Calculated properties

a-Zr₂₅.₉Pb₁₁.₁O₆₃; r2SCAN (remark: a learned potential made the glass); static dielectric constant 24.425